{"compound": "Sb2O3", "space_group": "C2/c", "experiment": "Sb2O3 (phase not stated): formation enthalpy = -708.8 kJ/mol (298 K)", "method": "r2SCAN+U+rVV10", "formation energy [eV/atom]": -1.39}
{"compound": "VAs2O4", "space_group": "P42/mbc, #135", "method": "r2SCAN+U", "formation energy [eV/atom]": -1.64}
{"compound": "Ca2SBr2", "space_group": "R-3m, #166", "method": "r2SCAN meta-GGA", "formation energy [eV/atom]": -2.36}
{"compound": "Nb2FeB2", "space_group": "P4/mbm", "method": "r2SCAN meta-GGA", "formation energy [eV/atom]": -0.66}
{"compound": "Th2TcMn3", "space_group": "R-3m", "method": "r2SCAN meta-GGA", "formation energy [eV/atom]": -0.07}
{"compound": "MoSr2O5", "space_group": "Pnma, #62", "method": "r2SCAN meta-GGA", "formation energy [eV/atom]": -2.77}
{"compound": "Zn3CdSi4As8", "space_group": "P1, #1", "method": "HSE06 hybrid DFT", "formation energy [eV/atom]": -0.24}
{"compound": "Al10Ga3O17", "space_group": "C2/m, #12", "method": "r2SCAN meta-GGA", "formation energy [eV/atom]": -2.90}
{"compound": "BiInHfSe", "space_group": "P4/nmm, #129", "method": "r2SCAN+rVV10", "formation energy [eV/atom]": -0.50}
{"compound": "Mg3BN3 (magnesium boronitride)", "space_group": "P63/mmc, #194", "method": "r2SCAN meta-GGA", "formation energy [eV/atom]": -1.04}
{"compound": "NaAlO2 (sodium aluminum dioxide)", "space_group": "I-42d, #122", "experiment": "NaAlO2 (Pna21): formation enthalpy = -273 kcal/mol (298 K)", "method": "r2SCAN+rVV10", "formation energy [eV/atom]": -2.83}
{"compound": "Co2MnHfB2", "space_group": "P6/mmm, #191", "method": "r2SCAN meta-GGA", "formation energy [eV/atom]": -0.43}
{"compound": "MoLi3O5", "space_group": "R-3m, #166", "method": "r2SCAN+rVV10", "formation energy [eV/atom]": -2.10}
{"compound": "TaTi2C", "space_group": "C2/m, #12", "method": "r2SCAN meta-GGA", "formation energy [eV/atom]": -0.52}
{"compound": "FeHf2ZrN5", "space_group": "Cmc21", "method": "r2SCAN meta-GGA", "formation energy [eV/atom]": -1.44}
{"compound": "VAl2O4", "space_group": "P4122, #91", "method": "r2SCAN+U", "formation energy [eV/atom]": -3.02}